the Σ57 (871)[-111] symmetric tilt grain boundary in fcc Ir; r2SCAN; distance from the centre of the largest interstitial void to the nearest atomic nucleus 2.20 Å
[001] symmetric tilt GB Σ13(510) of bcc-Fe; r2SCAN (remark: r2SCAN probably overstates its magnetism); distance from the centre of the largest interstitial void to the nearest atomic nucleus 2.10 Å
Σ29 (423)[11-2] symmetric tilt grain boundary in rock-salt TiN; r2SCAN; distance from the centre of the largest interstitial void to the nearest atomic nucleus 2.01 Å
Σ3 [11̄0] (111̄)/(1̄1̄5) asymmetric tilt boundary in CsCl-type NiAl; r2SCAN; distance from the centre of the largest interstitial void to the nearest atomic nucleus 2.03 Å